Task: estimate the PBEsol result for Lu2TeSeH2 (P-6m2).
Answer: formation energy -1.3 eV per atom

Task: estimate the PBEsol result for Re5Ga (No. 65) (at the lattice parameters of Mn5Ga).
Answer: mean distance to the nearest neighbour 2.427 Å and mean distance from the Re site to its first shell of neighbours 2.576 Å

Task: estimate the MS-B86bl result for LaGa2Si2 (No. 164).
Answer: density of states within about 0.2 eV of the Fermi level 0.390 states/eV per atom

Q: What does r²SCAN+D4+SOC give for RbNaZnS2 (No. 15)?
A: The calculated band gap is 3.0 eV.